LAK on r2SCAN geometries run on amorphous phase of In-Ga-Zn-O with 2:3:1 cation stoichiometry, O atom (bonded to 1 In and 2 Ga; 2.43 Å from the defect) at interstitial H (charge -1; as H on metal; nearest metals Ga at 1.7 Å, In at 1.9 Å, Ga at 2.8 Å, Ga at 3.0 Å and Ga at 3.0 Å) (remark: such values missed their lab check; a learned potential made the glass; usually not the lowest form at this charge) finished: oxygen-17 quadrupolar coupling C_Q = 6.14 MHz
harmonic transition-state theory on r2SCAN+rVV10//rev-vdW-DF2 run on the reaction Rh(Me-amd)(CO)2* → Rh(CO)2* + Me-amd* on Rh(111) precovered with 15.9 Zn per nm², 1.57 nm² cell, Me-amd: N,N'-dimethylacetamidinate (remark: the same calculation in rev-vdW-DF2 missed its lab check on clean surfaces' barriers; the saddle is mainly another motion than the bond's breaking; the slab's lower magnetic state isn't used; may be too fast, as any rise to the separated fragments isn't counted) finished: decadic logarithm of the forward rate coefficient in s⁻¹ at 200 °C = 10.9, decadic logarithm of the forward rate coefficient in s⁻¹ at 300 °C = 11.2, decadic logarithm of the forward rate coefficient in s⁻¹ at 400 °C = 11.4, log10 of the probability of reaction per surface impingement from the gas at 300 °C = 0.0
r2SCAN+rVV10 run on a shorted capacitor of tetragonal (P4mm) PbZr0.5Ti0.5O3 (001) between Pd(001) electrodes, 16 cation planes thick, ending in (Zr,Ti)O2 below and PbO above, ordered alloy, fcc Pd strained to fit the film, single domain, polarized away from the top interface, planes counted from the interface that the polarization points away from (remark: not checked against measurements; an interface reacted) finished: mean Bader charge per cation in cation plane 13 = 1.40 e, mean Bader charge per cation in cation plane 14 = 2.46 e, mean Bader charge per cation in cation plane 15 = 1.40 e, mean Bader charge per cation in cation plane 16 = 2.27 e
r²SCAN run on cubic RuAl (Pm-3m, cubic), pair of N atoms occupying interstitial sites, CsCl type structure, 108-site supercell, 2.43 Å apart, sharing 1 host neighbour, each N beside 2 Al and 2 Ru finished: relaxation volume change ΔV_rel on pairing = 0.7 Å3, largest displacement among the host lattice atoms = 0.39 Å, QTAIM atomic charge q(N) = -1.63 e, minimum N-Al distance = 1.79 Å
LAK on r2SCAN geometries run on MgZnO2 (Pmc21) with F on 1.56% of the O sites (6.6×10²⁰ cm⁻³), ordered alloy, periodic array of neutral dopants, site beside 2 Mg and 2 Zn, at the undoped r2SCAN lattice, site symmetry m, no spin-orbit coupling (remark: the same calculation in HSE06 missed its lab check; another form is close in energy, and other methods may prefer it) finished: calculated change in E_g with doping (host-like valence edge to host-like conduction edge) = -0.060 eV
ωB97X-D3(BJ) run on vapor-phase conversion of TaHBr₄ and BH₃ into TaH₂Br₃ and BH₂Br by exchange of ligands finished: length of the first reactant's tantalum–bromine bond undergoing reaction = 2.41 Å, Mayer bond order of the reacting Ta-Br bond in the first reactant = 1.21, Ta partial charge in the first reactant (Hirshfeld scheme) = 0.47 e, length of the reacting B–H bond in the second reactant = 1.20 Å, B–H Mayer bond order in the second reactant (reacting bond) = 0.98, Hirshfeld (stockholder) charge of boron in the second reactant = 0.18 e
RPBE//rev-vdW-DF2 run on the reaction MoOCl4* → MoOCl3* + Cl* on Si-terminated tetragonal MoSi2(112) precovered with 7.3 H per nm², 1.24 nm² cell (remark: the layer rearranges into a higher form than its reference, and a lower one may exist; the saddle has no imaginary mode on a rigid slab; the surface itself rearranges) finished: forward barrier E_a,fwd, referenced to the adsorbed reactant = 0.25 eV
HSE06 on r2SCAN geometries run on amorphous phase of In-Ga-Zn-O with 1:3:6 cation stoichiometry, O atom (bonded to 1 In, 1 Ga and 1 Zn; 3.09 Å from the defect) at interstitial H (charge -1; as a hydroxyl; nearest metals Ga at 2.5 Å, Zn at 2.7 Å, Ga at 2.8 Å, Zn at 2.9 Å and In at 2.9 Å) (remark: such values missed their lab check; a learned potential made the glass; metals trap two of the electrons, and in HSE06 such forms are almost never as stable as charge +1; includes a lasting rearrangement of the glass) finished: oxygen-17 quadrupolar coupling C_Q = 4.01 MHz
LDA run on BaTiO₃–CaTiO₃ perovskite superlattice with (111) orientation, 2 and 2 cation planes in turn, stress-free, space group R3, pseudocubic axes a ≤ b ≤ c, single domain at 0 K and fixed strain (remark: the same calculation in r2SCAN+rVV10 missed its lab check; the cell is polar, so this may be a frozen ferroelectric's response) finished: min. principal dielectric constant (static) = 63.3, intermediate principal static dielectric constant = 84.8, static dielectric constant ε_s (largest principal component) = 84.8
HSE06 run on V_C near the interface of SiO₂ on the polar faces of 4H-SiC, model 3, 3.8 Å into the 4H-SiC from interface 1, the Si face, (0001), of 4H-SiC against SiO2, at a site bonded to 4 Si (remark: one site in one model) finished: net spin magnetic moment in charge state +2 = 0.00 Bohr magnetons, shortest Si-Si distance across the vacancy in charge state +2 = 3.23 Å
LAK ΔSCF on r2SCAN geometries run on amorphous phase of In-Ga-Zn-O with 2:1:3 cation stoichiometry, Zn atom (with a share of the trapped electrons; neighbours O at 1.90 and 2.01 Å; nearest metal In at 2.55 Å; 1.17 Å from the defect) at an O vacancy (charge 0; the missing O was bonded to 1 In and 2 Zn; nearest metals Zn at 1.2 Å, In at 1.8 Å, Zn at 2.5 Å, Zn at 3.3 Å and Zn at 3.3 Å) (remark: not checked against measurements; a learned potential made the glass) finished: Zn 2p core-level binding energy shift relative to the Zn average in the defect-free film = 0.58 eV
ωB97M-V/SMD//B3LYP-D4 run on first transition state in the aqueous cleavage of the Si-O bond of Si(OH)3-OB(OH)2 (a cluster model of borosilicate glass) by H2PO4⁻, 3 further explicit waters, etchant at 1 mol/L, associative path; at this point: Si-O forms finished: Si–O(leaving group) Wiberg bond index = 0.60, charge of the central Si in Knizia's intrinsic atomic orbital scheme = 1.90 e, partial charge on the leaving oxygen from intrinsic atomic orbital analysis = -0.88 e, Si-O Wiberg bond order (forming bond) = 0.24
HSE06 run on MgO (Fm-3m), Ga on Mg's site next to interstitial H, charge +1, spin 1/2, about C4v symmetry, nucleus: O with 1 H at 1.03 Å and 5 Mg at 1.93 to 2.18 Å, 1.03 Å from the atom with the most spin (remark: this charge is never the stable one) finished: ¹⁷O HFC principal value A_ii (lowest in magnitude) = -139 MHz, intermediate-magnitude principal value of the ¹⁷O hyperfine tensor = -139 MHz, principal component of A(¹⁷O) with the largest absolute value = -225 MHz, core-polarization contribution to the ¹⁷O isotropic hyperfine coupling constant = 21.5 MHz
r²SCAN run on non-crystalline Ga-Zn oxide of metal composition Ga:Zn = 1:5, O atom (bonded to 4 Zn; 3.96 Å from the defect) at interstitial H (charge -1; as a hydroxyl; nearest metals Ga at 2.4 Å, Zn at 2.6 Å, Zn at 2.7 Å, Zn at 2.8 Å and Zn at 2.8 Å) (remark: not checked against measurements; a learned potential made the glass; metals trap two of the electrons, and in HSE06 such forms are almost never as stable as charge +1; includes a lasting rearrangement of the glass; without the cell's charged background, about 0.2 eV higher per unit of positive charge; with the core hole its sign may differ) finished: initial-state oxygen 1s core-electron binding energy minus its mean value in the film without defects = 0.21 eV, initial-state ΔBE(O 1s) vs. the same atom without the defect = 0.02 eV
LDA run on polar orthorhombic HfO₂ (space group Pca2_1) with 6.25% of the cations replaced by Y and 3.12% of the anions replaced by H, stress-free, one quasi-random Hf30Y2O62H2 cell, single domain, axis 1 the long one and 3 along the polarization as counted from fluorite (remark: not checked against measurements) finished: e33 = -1.42 C/m², e31 = -1.12 C/m², e32 = -1.32 C/m², e15 = -0.12 C/m², e24 = 0.66 C/m²
r2SCAN molecular dynamics run on monoclinic HfO₂(-111) after fluorination to a coverage of 18.3 F/nm², one impact of a neutral 25 eV Ar atom, incident at 30° from the normal, on a line that passes 1.72 Å from F 1.0 Å above the top and 1.09 Å from Hf 0.5 Å below the top, slab at 0 K (remark: one trajectory, not a mean) finished: final E_k(remaining atoms) at t = 252 fs = 7.63 eV, final potential energy gain after 252 fs = 9.74 eV, accumulated damping loss E_damp to the surrounding solid at the last time step (t = 252 fs) = 5.27 eV